Simulation summary

BaSn(BO3)F (Pm) was studied in the Bethe-Salpeter equation (on r2SCAN's bands), where its S1 exciton binding energy (BSE) equals 0.703 eV, its E(first bright exciton) − E(S1) equals 0.000 meV, its energy of the first non-dark singlet exciton relative to the lowest singlet equals 0.000 meV, its total oscillator strength of the lowest bright exciton equals 1.25 per nm³, its oscillator strength f of the lowest-energy bright exciton, maximized over light polarization equals 3.7 per nm³ and its E(S1) − E(T1) equals 482.8 meV.